Simulation summary

r2SCAN predicts that PdTi$_4$Si [P4/mcc, no. 124] has a Pd quadrupolar coupling magnitude of 139 MHz, a highest-frequency Pd NQR line of 41.6 MHz, a principal EFG component V$_{zz}$ at the Si site of 4.32 ×10²¹ V/m² and a η$_Q$(Si) of 0.00.